NbAs (I4₁md, No. 109), free-standing (001) slab, 1.77 nm thick,, 12-atomic-layer asymmetric slab, ordered H adsorption on the Nb-terminated top side at 8.3 × 10¹⁴ atoms/cm², 300 K, conduction along the low-conductance in-plane <100> axis
functional: PBEsol on rescaled r²SCAN geometries
remark: not checked against measurements; functionals differ widely on its moments
Sharvin conductance per width G_Sh/W at a Fermi-level offset of -0.2 eV: 7.85 G₀/nm
Sharvin conductance per width G_Sh/W at a Fermi-level offset of -0.1 eV: 7.77 G₀/nm
Sharvin conductance per width G_Sh/W at a Fermi-level offset of +0.1 eV: 4.60 G₀/nm
Sharvin conductance per width G_Sh/W at a Fermi-level offset of +0.2 eV: 3.28 G₀/nm

MoP (P6̄m2, No. 187), free-standing (101̄0) slab, 1.68 nm thick,, asymmetric slab of 12 atomic layers, P-terminated top surface, T = 300 K, transport along [0001]
functional: PBEsol + non-self-consistent spin-orbit coupling on rescaled r²SCAN geometries
remark: not checked against measurements
ballistic-limit G/W: 12.0 G₀/nm
area-normalized ballistic conductance: 0.555 ×10¹⁵ S/m²
ballistic conductance per unit area relative to bulk: 0.732
bulk-normalized conductivity (CRTA, same τ as bulk): 0.453

NiSi₂ (Fm3̄m, No. 225), free-standing (111) slab, 3.11 nm thick,, 30-atomic-layer slab, both surfaces Si-terminated, unrelaxed spacing of 0.78 Å to the subsurface Ni layer, T = 300 K, transport along [101̄]
functional: RPBE on rescaled r²SCAN geometries
remark: not checked against measurements
Sharvin conductance per width G_Sh/W at a Fermi-level offset of -0.2 eV: 18.5 G₀/nm
Sharvin conductance per width G_Sh/W at a Fermi-level offset of -0.1 eV: 20.0 G₀/nm
Sharvin conductance per width G_Sh/W at a Fermi-level offset of +0.1 eV: 20.6 G₀/nm
Sharvin conductance per width G_Sh/W at a Fermi-level offset of +0.2 eV: 23.2 G₀/nm

Rh (Fm-3m), free-standing 0.27 nm thick (110) film, 2 atomic layers, 300 K, current along [1-10]
functional: r2SCAN
remark: not checked against measurements
ballistic-limit G/W: 6.98 G₀/nm
area-normalized ballistic conductance: 2.01 ×10¹⁵ S/m²
ballistic conductance per unit area relative to bulk: 0.869
bulk-normalized conductivity (CRTA, same τ as bulk): 0.843

MoSi₂ (I4/mmm, No. 139), free-standing (001) slab, 0.39 nm thick,, 3-atomic-layer slab, both surfaces Si-terminated, unrelaxed spacing of 1.29 Å to the subsurface Mo layer, T = 300 K, transport along [010]
functional: r2SCAN
remark: not checked against measurements; the relaxation wasn't fully converged; magnetic here, unlike the bulk, perhaps spuriously; functionals differ widely on its moments
Sharvin conductance per width G_Sh/W at a Fermi-level offset of -0.2 eV: 7.00 G₀/nm
Sharvin conductance per width G_Sh/W at a Fermi-level offset of -0.1 eV: 5.92 G₀/nm
Sharvin conductance per width G_Sh/W at a Fermi-level offset of +0.1 eV: 5.00 G₀/nm
Sharvin conductance per width G_Sh/W at a Fermi-level offset of +0.2 eV: 5.18 G₀/nm

RhAl (Pm-3m), free-standing 3.13 nm thick (100) film, 21 atomic layers, both faces Al-terminated, 300 K, current along [010]
functional: RPBE on rescaled r²SCAN geometries
remark: not checked against measurements
ballistic-limit G/W: 22.3 G₀/nm
area-normalized ballistic conductance: 0.545 ×10¹⁵ S/m²
ballistic conductance per unit area relative to bulk: 1.14
bulk-normalized conductivity (CRTA, same τ as bulk): 0.921
proportion of the ballistic conductance G_bal in the spin channel with the higher transmission: 50 %

NiSi (Pnma, No. 62), free-standing (100) slab, 0.77 nm thick,, 12 atomic layers thick, terminated on each side by Si 0.87 Å above the next Ni plane before relaxation, ordered top-side F adsorption at 5.4×10¹⁴ atoms/cm², [010] transport at 300 K
functional: RPBE on rescaled r²SCAN geometries
remark: not checked against measurements
ballistic-limit G/W: 5.66 G₀/nm
area-normalized ballistic conductance: 0.562 ×10¹⁵ S/m²
ballistic conductance per unit area relative to bulk: 0.998
bulk-normalized conductivity (CRTA, same τ as bulk): 0.584
ballistic conductance relative to the clean film along the same crystal direction: 0.897

Mo (Im3̄m, No. 229), free-standing (111) slab, 1.82 nm thick,, 20 monolayers, 300 K, transport along [12̄1]
functional: PBEsol on rescaled r²SCAN geometries
remark: not checked against measurements
Sharvin conductance per width G_Sh/W at a Fermi-level offset of -0.2 eV: 12.2 G₀/nm
Sharvin conductance per width G_Sh/W at a Fermi-level offset of -0.1 eV: 10.2 G₀/nm
Sharvin conductance per width G_Sh/W at a Fermi-level offset of +0.1 eV: 10.1 G₀/nm
Sharvin conductance per width G_Sh/W at a Fermi-level offset of +0.2 eV: 11.8 G₀/nm